Calculated properties

Task: estimate the PBEsol result for an atomically thin sheet of BiSb3Te6 (strained +1.5% along both in-plane axes).
Answer: electron effective mass 0.09 m0

Task: estimate the PBEsol result for TiO2 (titanium oxide) (space group P3_221).
Answer: electron effective mass 1.15 m0
Experimentally, TiO2 (anatase, I41/amd) has an electron mass of 1 m_e (single crystal).

Task: estimate the r²SCAN result for PdCu3InBi (space group P-6m2).
Answer: electronic density of states near the Fermi level (within about 0.2 eV) 0.318 states/eV per atom

Q: What does r²SCAN give for NbMoN2 (niobium molybdenum nitride) (space group P6_3/mmc)?
A: The atomic volume is 10.5 A^3/atom.

Q: What does MACE-MPA-0 (machine-learned potential) give for PtNiGeSi (space group Pmn21) (+3% uniaxial strain along [010], other dimensions held)?
A: The energy difference ΔE with respect to the unstrained lattice is 8.386 meV atom⁻¹ and the axial stress under uniaxial loading (tensile positive) is 5.949 GPa.

Q: What does r²SCAN give for Y2PtZn intermetallic (space group P4/mmm) (biaxial ε_∥ = +0.5%, (001) plane)?
A: The lowest zone-center optical phonon frequency (negative if imaginary) is 84.51 cm⁻¹.

Q: What does PBE give for Rh2O3(III)-type In2O3 (biaxial ε_∥ = -1.5%, (001) plane)?
A: The calculated band gap E_g is 0.94 eV.
In the lab, unstrained In2O3 (Ia-3) shows a band gap of 2.72 eV (single crystal, indirect, optical absorption).

Q: What does PBE+D3(BJ) give for MgZnCl4 (space group P2/m)?
A: The average distance from the Zn site to its 6 nearest neighbors is 2.476 Å.

Q: What does LDA give for TaCr5N6 (space group Cm) (no spin)?
A: The electronic density of states near the Fermi level (within about 0.4 eV) is 0.665 states/eV per atom.

Q: What does PBE give for MgI2O6 (space group P2_1) ([010], [001] shear strain component = +4.5%) (remark: doubtful: the k-points may have missed a band edge, or a crossing of bands)?
A: The electron effective mass is 2.40 m0.

Task: estimate the MACE-MPA-0 (machine-learned potential) result for MnFe2Pt3Ni6 intermetallic (space group Pmm2) (biaxial ε_∥ = +1.2%, (100) plane).
Answer: atomic volume 12.7 A^3/atom

Task: estimate the PBE result for Ag3Cu3Sn2 intermetallic (space group Pmm2) (-1.5% biaxial strain parallel to (001), zero out-of-plane strain).
Answer: electronic density of states near the Fermi level (within about 0.2 eV) 0.263 states/eV per atom